According to r2SCAN on r2SCAN+rVV10 geometries, a surface N atom (bonded to 2 H and Si, and to Ga of the adsorbate; 0.8 Å below the adsorbate-free surface's top heavy atom) beside intact adsorbed GaEt3 on amorphous Si3N4 with NH2 and NH surface densities of 4.3 and 4.3 nm⁻², respectively (coverage 0.86 per nm²) (remark: one small patch, and a learned potential made the glass; the surface is metastable, as it has a lower form) has a Bader charge of N (ground state) of -1.60 e and a Bader charge of N (with the core hole, counting its charge) of -1.43 e.